Simulation summary

According to r2SCAN, LaRhP [I4_1md, tetragonal] (element: Rh) has an average Rh 3d5/2 screening shift of 0.32 eV.